First-principles data

[DD-RSH-CAM] sphalerite zinc monoselenide, H_Se defect: nearest-neighbour H–Zn distance, charge state +1 = 1.81 angstrom, distance of the H atom from the lattice site, charge +1 = 0.75 angstrom, nearest-neighbour H–Zn distance, charge state -1 = 1.72 angstrom, distance of the H atom from the lattice site, charge -1 = 1.31 angstrom